When Au substituting for Si at the Σ13 (510)[001] symmetric tilt grain boundary in diamond-cubic Si (charge number 0, interfacial solute concentration of one atom per 1.51 nm^2) is calculated with DFT (PBEsol) (remark: not checked against measurements), the segregation energy from a substitutional site in bulk Si (negative if bound) (most stable site) is -0.80 eV.